r²SCAN ΔSCF on HSE06 geometries run on amorphous SiO2 capped with amorphous Al2O3, O atom (bonded to 3 Al at 1.78 to 1.84 Å; 2.5 Å from the defect's centre; 5.3 Å into the amorphous Al2O3 from the interface) at an O vacancy (charge 0; 5.2 Å into the amorphous Al2O3 from the interface) in a stack (remark: atoms' shifts narrowly missed their lab check; one small model of the interface) finished: core-level O 1s binding-energy shift (relative to the same atom without the defect) = -0.30 eV
PBEsol on r²SCAN geometries run on HfC (Fm-3m, #225), In diffusion via vacancies, substitutional on the C site, paired with V_C (remark: not checked against measurements) finished: solute-vacancy binding energy (positive if they attract) = 0.10 eV
PBEsol run on RuO2(110)-supported Mg_6 cluster (bare support), minimum-energy surface-parallel geometry (remark: the slab's magnetism may be an artefact) finished: shortest Mg-Mg distance within the cluster = 2.80 Å, shortest distance to a surface O atom = 1.94 Å, net Bader charge on the cluster = 8.46 e, net Hirshfeld spin moment on the cluster = 0.0 μB, adhesion energy against the free cluster frozen in this shape (positive if bound) = 15.75 eV
PBEsol on r²SCAN geometries run on NbSi2 (P6222, #180), Os impurity, rich limits from the elemental reference phases or the onset of spontaneous vacancy formation, neglecting secondary compound phases (remark: not checked against measurements) finished: equilibrium activation energy of diffusion as an interstitial, from its most stable site (Nb-rich) = 3.80 eV, equilibrium activation energy of diffusion as an interstitial, from its most stable site (Si-rich) = 5.78 eV
HSE06 run on near-interfacial C_i defect in a SiO2/Si3N4 stack, 1.3 Å into the amorphous SiO2 from interface 2, bonded to 1 N + 1 O + 1 Si at charge +2, bonded to 1 O + 2 Si at charge -2, Fermi level at the VBM of amorphous Si3N4, against graphite (remark: one site in one model; not checked against measurements) finished: formation energy (charge -1) = 5.34 eV, formation energy (charge -2) = 9.12 eV
RPBE//r²SCAN+rVV10 run on amorphous form of HfF4, ligand transfer F* + AlH(CH3)2 → H* + AlF(CH3)2, which hands H to a top Hf atom (originally bonded to 6 F), surface unit cell of 1.39 nm² (remark: not checked against measurements; one site of one small amorphous model) finished: adsorption energy before reaction (negative if bound) = -1.10 eV, reaction energy (from the separated reactants to the separated products) = 0.36 eV, reaction energy (from the separated reactants to the adsorbed products, before desorption) = -0.39 eV, desorption energy of the gaseous product = 0.76 eV
PBEsol on HSE06 geometries run on 3C-GaP, Cd(Ga)–O(P) pair, charge state -1, total spin 1/2, approximate point group C3v (remark: this charge is never the stable one; probably depends on the cell's size) finished: net spin on all the Cd atoms = 0.05 electrons, net spin on all the Ga atoms = 0.49 electrons, net spin on all the O atoms = 0.09 electrons, net spin on all the P atoms = 0.38 electrons
r²SCAN ΔSCF on r²SCAN+rVV10 geometries run on hydroxylated monoclinic ZrO2(-111), with 4.5 bridging OH per nm², surface Zr atom (bonded to 7 O, and to O of the adsorbate; 1.7 Å below the adsorbate-free surface's top heavy atom) beside intact adsorbed Si(nPr)(OMe)3, coverage 0.75 per nm² (remark: its lab check passed, but had no case like this; a bond of the surface opens; less sure for a transition metal in a compound) finished: core-level Zr 3d5/2 binding-energy shift (relative to the substrate's own line) = 0.32 eV, initial-state part of the Zr 3d5/2 shift (relative to the substrate's own line) = 0.29 eV, final-state (screening) part of the Zr 3d5/2 shift (relative to the substrate's own line) = 0.03 eV
r²SCAN+rVV10 run on bare wurtzite ZnO(10-10), reaction BCl3 → BCl2* + Cl* (dissociative adsorption), 1.34 nm² surface cell (remark: so low a frequency is only rough) finished: lower bound on the transition state's imaginary frequency = 116 cm-1
HSE06 (relaxed in HSE06) run on F on O's site in amorphous In-Ga-Zn oxide (In:Ga:Zn = 10:1:1), at an O site originally bonded to In at 2.09 Å, In at 2.15 Å, In at 2.26 Å, In at 2.42 Å (remark: a learned potential made the glass; not checked against measurements; one site in one model; one of its charges may have a lower form; the ion has left its site, so it's more like an interstitial near a neutral vacancy) finished: transition level below conduction band (+1/-1) = -0.93 eV
r²SCAN-D4//ωB97X-D3(BJ) (ωB97X-V for some structures) run on the gas-phase ligand exchange MoF5 + SiH2Cl2 → MoHF4 + SiHCl2F (remark: not checked against measurements) finished: activation enthalpy at 298 K (from separated reactants, doublet path) = 27.2 kJ/mol
r²SCAN with HSE06 band edges + a polaron self-interaction correction run on alpha-quartz GeO2, Be(Ge) center finished: zero phonon line (electron capture at charge -1) = 1.81 eV, relaxation energy (electron capture at charge -1) = 1.03 eV, mean phonon energy (electron capture at charge -1) = 80 meV, lower bound on the Huang Rhys factor (electron capture at charge -1) = 12.9, classical barrier to nonradiative capture (electron capture at charge -1) = 0.15 eV, emission width at 300 K (electron capture at charge -1) = 0.71 eV
r²SCAN molecular dynamics run on reconstructed NH2,NH-terminated amorphous Si3N4 after addition of HF at 6.9 per nm², recoil ejection of SiF2 from the surface, COM kick to SiF2 along the outward normal, E_recoil = 14.59 eV, 2 Si-N bonds to slab, group's Si at depth 3.41 Å from topmost atom, A_cell = 1.16 nm², T = 0 K, one run (remark: a learned potential made the glass) finished: gain in potential energy (at 8.26 fs) = 2.13 eV, gain in potential energy (at 17.06 fs) = 4.93 eV, gain in potential energy (at 29.06 fs) = 8.03 eV, gain in potential energy (at 47.06 fs) = 11.62 eV, gain in potential energy (at 79.44 fs) = 9.62 eV, gain in potential energy (at 120.56 fs) = 11.15 eV
r²SCAN run on near-interface W_Ga plus F in an a-HfO2/a-InGaZnO4 stack, depth in a-InGaZnO4 = 2.8 Å, relative to interface 1 (remark: one site in one model; a lower state of another sort isn't counted; its depth differs with its charge; not checked against measurements) finished: binding energy (positive if bound) relative to a free F atom (Fermi level at the VBM of amorphous InGaZnO4) = 2.51 eV, binding energy (positive if bound) relative to a free F atom (Fermi level at mid-gap of amorphous InGaZnO4) = 3.27 eV, binding energy (positive if bound) relative to a free F atom (Fermi level at the CBM of amorphous InGaZnO4) = 4.02 eV
r²SCAN run on TaN (P-6m2, #187), K impurity, rich limits from the elemental reference phases or the onset of spontaneous vacancy formation, neglecting secondary compound phases (remark: this method missed its lab check; a structure wasn't relaxed in its final electronic state; this route is in doubt) finished: equilibrium activation energy of diffusion by Ta vacancies, from its most stable site (Ta-rich) = 6.57 eV, equilibrium activation energy of diffusion by Ta vacancies, from its most stable site (N-rich) = 3.91 eV
RPBE//rev-vdW-DF2 run on SiH2CH3* on Si-terminated tetragonal WSi2(112) with F* preadsorbed at 16.9 nm⁻², 1.24 nm² surface supercell (remark: the same calculation in rev-vdW-DF2 missed its lab check on clean surfaces; the surface itself rearranges; the layer rearranges into a lower form than its reference; the layer has a lower arrangement that the search missed; may include a further rebuilding of the surface) finished: formation energy (against CH4(g), SiH4(g) and H2(g)) = 1.53 eV